Compound, Symmetry, Functional, Result
ThSnS, P4/nmm, r2SCAN meta-GGA, nearest neighbours (Sn–Sn) 2.90 Å; nearest neighbours (Th–S) 2.91 Å
Tl2MoF5, C2/c, r²SCAN+U, nearest neighbours (Mo–F) 2.05 Å; nearest neighbours (Tl–F) 2.67 Å
Zn4MnTe5, P3m1, r²SCAN+rVV10, nearest neighbours (Zn–Te) 2.64 Å; nearest neighbours (Mn–Te) 2.69 Å
Ba2MgTe3O12, R-3m, r2SCAN meta-GGA, nearest neighbours (Te–O) 1.85 Å; nearest neighbours (Mg–O) 2.04 Å; nearest neighbours (Ba–O) 2.79 Å
plumbic oxide, I4/m, r2SCAN meta-GGA, nearest neighbours (Pb–O) 2.16 Å
Na2Pa2O5Cl2, I4/mmm, r2SCAN meta-GGA, nearest neighbours (Pa–O) 2.12 Å; nearest neighbours (Na–O) 2.79 Å; nearest neighbours (Pa–Cl) 2.83 Å
NiIn2, Fddd, r2SCAN meta-GGA, nearest neighbours (Ni–In) 2.65 Å
TiPd5Sn, P4/mmm, r2SCAN meta-GGA, nearest neighbours (Pd–Sn) 2.69 Å; nearest neighbours (Pd–Pd) 2.73 Å; nearest neighbours (Ti–Pd) 2.73 Å
UHIBr, R3m, r²SCAN+rVV10, nearest neighbours (U–H) 2.33 Å; nearest neighbours (U–Br) 3.03 Å; nearest neighbours (H–I) 3.18 Å
Mg6Zn2Al, Immm, r2SCAN meta-GGA, nearest neighbours (Zn–Zn) 2.48 Å; nearest neighbours (Mg–Zn) 2.69 Å; nearest neighbours (Zn–Al) 2.83 Å; nearest neighbours (Mg–Al) 2.91 Å
C28H38Cl2Cu2N2P2PtS2, P-1, r²SCAN+rVV10, nearest neighbours (Pt–C) 1.98 Å; nearest neighbours (Cu–Cl) 2.27 Å
Ca4Mg3Ag, P4/mmm, r2SCAN meta-GGA, nearest neighbours (Ca–Ag) 3.25 Å; nearest neighbours (Ca–Mg) 3.41 Å
Sr2LaCu9, R-3m, r2SCAN meta-GGA, nearest neighbours (Cu–Cu) 2.48 Å; nearest neighbours (La–Cu) 3.06 Å; nearest neighbours (Sr–Cu) 3.12 Å
Yb2(SeO4)3, P21/c, r2SCAN meta-GGA, nearest neighbours (Se–O) 1.63 Å; nearest neighbours (Yb–O) 2.18 Å
NbCoP, P21/m, r2SCAN meta-GGA, nearest neighbours (Co–P) 2.24 Å; nearest neighbours (Nb–P) 2.41 Å
Hf3Rh2Cu, P4/mmm, r2SCAN meta-GGA, nearest neighbours (Hf–Cu) 2.80 Å; nearest neighbours (Hf–Rh) 2.81 Å